Computed values

According to HSE06 hybrid DFT, YIr2O6 in P-31m has a calculated band gap of 0.81 eV.

According to HSE06 hybrid DFT, BaV₈O₂₁ in #2 has a calculated band gap of 2.52 eV.

At the HSE06 hybrid DFT level, Gd₂₄YGa₇O₄₈ in #8 shows a calculated band gap of 5.23 eV.

According to DD-RSH-CAM with spin-orbit coupling, ordered Cd₀.₈Zn₀.₂S in #160 has a calculated band gap of 2.75 eV.

According to r2SCAN+rVV10, K₂UTeO₇ in #14 has a calculated band gap of 2.36 eV.

At the HSE06 hybrid DFT level, CuZn₂GaTe₄ in #121 shows a calculated band gap of 1.75 eV.

According to HSE06 hybrid DFT, MgCl₆ in #12 has a calculated band gap of 3.41 eV.

According to r2SCANh, PbMg₃Ga₈Sn₄N₁₆ in #119 has a calculated band gap of 0.57 eV.

According to GGA-PBEsol, B2 IrAl in Pm-3m has a calculated band gap of 0.00 eV.

According to HSE06 with spin-orbit coupling, AgZn₂BO₄ in #121 has a calculated band gap of 2.13 eV.

According to evGW0, Ga₂SiSe in #122 has a calculated band gap of 1.96 eV.

According to HSE06 hybrid DFT, ordered Hg₀.₇₅Zn₀.₂₅Se in #121 has a calculated band gap of 0.39 eV.